First-principles data

Crystal & Case & Functional & Remark & Saddle-point energy relative to the isolated reactants [eV] & Surface reaction barrier starting from the adsorbed state [eV] & Final-state energy with products adsorbed, relative to reactants at infinite separation [eV] & Reaction energy between isolated reactants and isolated products [eV] \\
\hline
amorphous SiO₂ film surface with an areal OH density of 4.1/nm² & reaction O-H* + MoO2Cl2 → O-MoO2Cl* + HCl at a full inhibitor layer of trimethoxy(propyl)silane (bound by Si(nPr)(OMe)3 + H* → SiC5H13O2* + CH4O; 2.8 per nm²), less one molecule per cell,, slab cell with a surface area of 1.45 nm² & r2SCAN+rVV10 & not checked against measurements; one patch of a glass that a learned potential made; the slab has a lower form & 0.02 & 0.85 & -0.62 & -0.23 \\